Simulation summary

| Formula | Symmetry | System | Theory | Result |
|---|---|---|---|---|
| barium aluminum oxide (Ba3Al4O9) | P-1 | Cr(Al), 2i position, fractional coordinates 0.26, 0.72, 0.43 | r2SCAN with HSE06 band edges | acceptor ionization energy (0/-) 4.51 eV; transition level ε(0/-) measured down from the CBM 0.90 eV; transition level ε(-/2-) measured from the VBM 5.23 eV; transition level ε(-/2-) measured down from the CBM 0.19 eV |
| 2H-tungsten(IV) selenide | - | F(i) | r2SCAN+rVV10 with HSE06 band edges | acceptor ionization energy (0/-) 0.09 eV; transition level ε(0/-) measured down from the CBM 1.41 eV |